First-principles data

Calculations on the reaction AsH2C(CH3)3(g) → AsHC(CH3)3* + H* (dissociative adsorption; AsHC(CH3)3 goes to the Ge atom and H to the Sn atom) at neighbouring atoms of two dimers in one row (bare Ge and bare Sn) on 2×1-reconstructed clean Ge(001) (A = 2.56 nm² per surface cell) with transition-state theory on rev-vdW-DF2//r2SCAN+rVV10 (remark: r2SCAN+rVV10 missed its lab check on barriers) yield a log10 k_ads→TS (k in s⁻¹) at 300 °C of 7.0, a log10 k_ads→TS (k in s⁻¹) at 400 °C of 7.8 and a log10 k_ads→TS (k in s⁻¹) at 500 °C of 8.4.

With r2SCAN-D4//ωB97X-D3(BJ), we obtain for the gas-phase dissociative ionization e⁻ + Co(CO)(NO)(NMe3) → Co(NO)(NMe3)⁺ + CO + 2 e⁻ (remark: not checked against measurements; a ground state's spin is unsure) a thermodynamic threshold (T = 0 K) of 7.89 eV.

With HSE06 ΔSCF on r2SCAN geometries, we obtain for a Zn atom (with a share of the trapped electrons; neighbours O at 1.95 and 2.04 Å; H at 1.74 Å; nearest metal In at 2.57 Å; 1.15 Å from the defect) at an O vacancy holding one H (charge -1; as H on metal; the missing O was bonded to 1 In and 2 Zn; nearest metals Zn at 1.2 Å, In at 1.8 Å, Zn at 2.0 Å, Zn at 3.2 Å and Zn at 3.3 Å) in amorphous mixed oxide of indium, gallium and zinc in the atomic proportions 2:1:3 (remark: not checked against measurements; a learned potential made the glass; it may ionize in a larger cell; metals trap two of the electrons, and in HSE06 such forms are almost never as stable as charge +1; without the cell's charged background, about 0.2 eV higher per unit of positive charge) a Zn 2p core-level shift (CLS) from the mean Zn binding energy in the pristine film of 0.11 eV.

Calculations on the splitting of adsorbed MoCl₅ into adsorbed MoCl₄ and one Cl adatom on the Si-terminated (112) face of tetragonal MoSi₂ precovered with chlorine at an areal density of 4.8 atoms/nm² (in-plane cell area 1.24 nm²) with RPBE//rev-vdW-DF2 (remark: the surface itself rearranges; the layer rearranges into a higher form than its reference, and a lower one may exist) yield a transition-state energy referenced to the vapor-phase reactant of 2.12 eV and a ΔETS relative to the clean surface (gas-phase reference for both) of 4.17 eV.